DFT results

Ca2Ge (Fm-3m), neutral Ca interstitial, 48-atom cell
functional: GGA-PBEsol
remark: doubtful: the moment doesn't fit the electron count, so bands are partly filled on this k-mesh
net spin magnetic moment per cell: 1.25 μ_B
max. atomic spin moment m_s: 0.017 μ_B

rhombohedral AlGaSc2O6 (R3), Pb replacing Al (Pb_Al), substituted fraction x = 1/4
functional: GGA-PBEsol
net spin magnetic moment per cell: 0.998 μ_B
max. atomic spin moment m_s: 0.244 μ_B

orthorhombic chromium(VI) oxide (Ama2), F replacing O (F_O) (site 3 of 3), substituted fraction x = 1/24
functional: LDA+U
net spin magnetic moment per cell: 1 μ_B
max. atomic spin moment m_s: 0.628 μ_B

tetragonal thallium tetrafluoroaluminate (I4/mcm), neutral Tl vacancy (V_Tl), 24-atom supercell
functional: r²SCAN
remark: doubtful
net spin magnetic moment per cell: 1 μ_B

chalcopyrite lithium indium telluride (I-42d), Ni replacing Li (Ni_Li), substituted fraction x = 1/8
functional: r²SCAN
net spin magnetic moment per cell: 1 μ_B
max. atomic spin moment m_s: 0.826 μ_B

monoclinic AlNa3P2 (C2/c), Si replacing P (Si_P), substituted fraction x = 1/8
functional: RPBE
net spin magnetic moment per cell: 1 μ_B
max. atomic spin moment m_s: 0.176 μ_B

orthorhombic PtNa2 (Cmcm), Co replacing Pt (Co_Pt), (10-10)-oriented, in-plane biaxial strain of +1.5%, 1 of 8 sites doped
functional: GGA-PBE
remark: doubtful: the moment doesn't fit the electron count, so bands are partly filled on this k-mesh
net spin magnetic moment per cell: 1.598 μ_B
max. atomic spin moment m_s: 1.923 μ_B

KBBF (Be2KBO3F2), neutral K vacancy (V_K), 36-atom supercell
functional: revPBE
net spin magnetic moment per cell: 0.988 μ_B
max. atomic spin moment m_s: 0.076 μ_B